First-principles data

formula; case; method; remark; result
gas-phase reaction Mg(acac)2(NMe3) → Mg(acac)2 + NMe3; acac: acetylacetonato; ωB97M(2)//PBE0-D3(BJ); not checked against measurements; ΔH_diss(298 K) of the bond 68.5 kJ/mol
gas-phase reaction SnMe3(NEt2) → SnMe2(NEt2) + Me; -; PBE0-D3(BJ); -; "ΔH_diss(298 K) of the bond 268.3 kJ/mol; reaction entropy at a temperature of 298 K and a pressure of 1 bar 164 J/(mol K)"
gas-phase reaction GaEt3(C2H4) → GaEt3 + C2H4; -; r2SCAN-D4//PBE0-D3(BJ); "this method missed its lab check; a ligand is only loosely held"; ΔH_diss(298 K) of the bond 27.5 kJ/mol
gas-phase reaction SeH(NHMe) → SeH + NHMe; -; ωB97M(2)//PBE0-D3(BJ); not checked against measurements; ΔH_diss(298 K) of the bond 225.9 kJ/mol
gas-phase reaction Ni(CO)3(NCMe) → Ni(CO)2(NCMe) + CO; NCMe: acetonitrile; ωB97M-V//PBE0-D3(BJ); "this method missed its lab check; unsure, as CCSD(T) disagrees"; "ΔH_diss(298 K) of the bond 88.8 kJ/mol; G(products) − G(reactants) at 298 K and 1 bar 41 kJ/mol; G(products) − G(reactants) at 500 K and 1 bar 7 kJ/mol; G(products) − G(reactants) at 700 K and 1 bar -27 kJ/mol"
gas-phase reaction LaI3 → LaI2 + I; -; ωB97M-V//PBE0-D3(BJ); not checked against measurements; "ΔH_diss(298 K) of the bond 372.8 kJ/mol; G(products) − G(reactants) at 298 K and 1 bar 334 kJ/mol; G(products) − G(reactants) at 500 K and 1 bar 306 kJ/mol; G(products) − G(reactants) at 700 K and 1 bar 277 kJ/mol"
the gas-phase reaction Ir(hfac)(C2H4)2 → Ir(hfac)(C2H4) + C2H4; hfac: hexafluoroacetylacetonato; r2SCAN-D4//PBE0-D3(BJ); not checked against measurements; ΔH_diss(298 K) of the bond 239.5 kJ/mol
gas-phase reaction La(Me-amd)3 → La(Me-amd)2 + Me-amd; Me-amd: N,N'-dimethylacetamidinato; r2SCAN-D4//PBE0-D3(BJ); not checked against measurements; ΔH_diss(298 K) of the bond 419.2 kJ/mol
gas-phase reaction AlEtCl2 → AlCl2 + Et; -; r2SCAN-D4//PBE0-D3(BJ); not checked against measurements; ΔH_diss(298 K) of the bond 296.3 kJ/mol
gas-phase reaction MnEt(CO)5 → Mn(CO)5 + Et; -; r2SCAN-D4//PBE0-D3(BJ); -; ΔH_diss(298 K) of the bond 156.4 kJ/mol
the gas-phase reaction Ru(PhEt)(C4H6) → Ru(C4H6) + PhEt; C4H6: butadiene, PhEt: ethylbenzene; ωB97M-V//PBE0-D3(BJ); "not checked against measurements; unsure, as CCSD(T) disagrees"; "ΔH_diss(298 K) of the bond 302.1 kJ/mol; G(products) − G(reactants) at 298 K and 1 bar 242 kJ/mol; G(products) − G(reactants) at 500 K and 1 bar 201 kJ/mol; G(products) − G(reactants) at 700 K and 1 bar 161 kJ/mol"
gas-phase reaction InMe2(OiPr) → InMe2 + OiPr; -; r2SCAN-D4//PBE0-D3(BJ); not checked against measurements; ΔH_diss(298 K) of the bond 317.2 kJ/mol
gas-phase reaction CoI2 → CoI + I; -; CCSD(T)//PBE0-D3(BJ); "spin-orbit coupling is treated only roughly; a large T1 diagnostic"; ΔH_diss(298 K) of the bond 298.7 kJ/mol
the gas-phase reaction TiI → Ti + I; -; r2SCAN-D4//PBE0-D3(BJ); a ground state's spin is unsure; ΔH_diss(298 K) of the bond 351.0 kJ/mol
gas-phase reaction Hf(vinyl)Cl3 → HfCl3 + vinyl; -; ωB97M-V//PBE0-D3(BJ); not checked against measurements; "ΔH_diss(298 K) of the bond 355.6 kJ/mol; G(products) − G(reactants) at 298 K and 1 bar 307 kJ/mol; G(products) − G(reactants) at 500 K and 1 bar 274 kJ/mol; G(products) − G(reactants) at 700 K and 1 bar 241 kJ/mol"
gas-phase reaction GaMe2(NHEt) → GaMe2 + NHEt; -; r2SCAN-D4//PBE0-D3(BJ); not checked against measurements; ΔH_diss(298 K) of the bond 338.1 kJ/mol
gas-phase reaction Si(CH2Ph)(OMe)3 → Si(OMe)3 + CH2Ph; -; r2SCAN-D4//PBE0-D3(BJ); -; ΔH_diss(298 K) of the bond 317.1 kJ/mol
gas-phase reaction Ru(CO)4(PEt3) → Ru(CO)4 + PEt3; -; r2SCAN-D4//PBE0-D3(BJ); this method missed its lab check; ΔH_diss(298 K) of the bond 207.0 kJ/mol
gas-phase reaction Sn(NMe2)2(OiPr)2 → Sn(NMe2)2(OiPr) + OiPr; -; CCSD(T)//PBE0-D3(BJ); not checked against measurements; ΔH_diss(298 K) of the bond 328.8 kJ/mol
the gas-phase reaction BMe2(Me-amd) → BMe(Me-amd) + Me; Me-amd: N,N'-dimethylacetamidinato; ωB97M-V//PBE0-D3(BJ); not checked against measurements; "ΔH_diss(298 K) of the bond 338.7 kJ/mol; G(products) − G(reactants) at 298 K and 1 bar 289 kJ/mol; G(products) − G(reactants) at 500 K and 1 bar 254 kJ/mol; G(products) − G(reactants) at 700 K and 1 bar 219 kJ/mol"
gas-phase reaction SnMe3(Me-amd) → SnMe2(Me-amd) + Me; Me-amd: N,N'-dimethylacetamidinato; PBE0-D3(BJ); -; "ΔH_diss(298 K) of the bond 275.3 kJ/mol; reaction entropy at a temperature of 298 K and a pressure of 1 bar 175 J/(mol K)"
the gas-phase reaction Be(OMe)2 → Be(OMe) + OMe; -; ωB97M-V//PBE0-D3(BJ); not checked against measurements; "ΔH_diss(298 K) of the bond 510.1 kJ/mol; G(products) − G(reactants) at 298 K and 1 bar 473 kJ/mol; G(products) − G(reactants) at 500 K and 1 bar 444 kJ/mol; G(products) − G(reactants) at 700 K and 1 bar 415 kJ/mol"
gas-phase reaction AlMe3(OH2) → AlMe3 + H2O; -; PBE0-D3(BJ); this method missed its lab check; "ΔH_diss(298 K) of the bond 64.0 kJ/mol; reaction entropy at a temperature of 298 K and a pressure of 1 bar 132 J/(mol K)"
gas-phase reaction SiCl(NH2)3 → Si(NH2)3 + Cl; -; CCSD(T)//PBE0-D3(BJ); -; ΔH_diss(298 K) of the bond 495.2 kJ/mol
gas-phase reaction ScCl3(NHMe2) → ScCl3 + HNMe2; -; ωB97M(2)//PBE0-D3(BJ); not checked against measurements; ΔH_diss(298 K) of the bond 179.8 kJ/mol
the gas-phase reaction CrCl4 → CrCl3 + Cl; -; r2SCAN-D4//PBE0-D3(BJ); -; ΔH_diss(298 K) of the bond 292.1 kJ/mol
gas-phase reaction GaCl2(OtBu) → GaCl(OtBu) + Cl; -; PBE0-D3(BJ); not checked against measurements; "ΔH_diss(298 K) of the bond 402.1 kJ/mol; reaction entropy at a temperature of 298 K and a pressure of 1 bar 140 J/(mol K)"
gas-phase reaction ZrEtCl3 → ZrCl3 + Et; -; PBE0-D3(BJ); not checked against measurements; "ΔH_diss(298 K) of the bond 267.7 kJ/mol; reaction entropy at a temperature of 298 K and a pressure of 1 bar 171 J/(mol K)"
gas-phase reaction WCl5(NCO) → WCl5 + NCO; -; ωB97M(2)//PBE0-D3(BJ); "not checked against measurements; spin-orbit coupling is treated only roughly"; ΔH_diss(298 K) of the bond 252.1 kJ/mol
the gas-phase reaction TaF4(NMe2) → TaF3(NMe2) + F; -; ωB97M-V//PBE0-D3(BJ); -; "ΔH_diss(298 K) of the bond 585.5 kJ/mol; G(products) − G(reactants) at 298 K and 1 bar 543 kJ/mol; G(products) − G(reactants) at 500 K and 1 bar 513 kJ/mol; G(products) − G(reactants) at 700 K and 1 bar 483 kJ/mol"
the gas-phase reaction HfF4(OH2) → HfF4 + H2O; -; CCSD(T)//PBE0-D3(BJ); not checked against measurements; ΔH_diss(298 K) of the bond 72.7 kJ/mol
gas-phase reaction TiEt(OMe)3 → Ti(OMe)3 + Et; -; PBE0-D3(BJ); -; "ΔH_diss(298 K) of the bond 212.2 kJ/mol; reaction entropy at a temperature of 298 K and a pressure of 1 bar 213 J/(mol K)"